DFT results

With SCAN+rVV10, we obtain for Mg2TaPt3 [P4/mmm] a N(E) within ~0.4 eV of E_F of 0.406 states/eV per atom.

Calculations on a tin substitutional on scandium (Sn(Sc)) in ScSCl [Pmmn] (substitution level 1/8) with r²SCAN+D3(BJ) yield a total spin magnetic moment of the cell of 0.997 Bohr magnetons and a maximum atom-resolved spin moment of 0.260 Bohr magnetons.

With PET-MAD-S 1.6 (machine-learned potential), we obtain for the (110) Hf4CN surface [I4_1md] (5.3 Å thin film) an E_surf of 2.63 J/m².

Calculations on an indium substitutional on palladium (In(Pd)) in PdSnF6 [P-31c] (substitution level 1/6) with optB88-vdW yield a N(E) within ~0.4 eV of E_F of 0.501 states/eV per atom.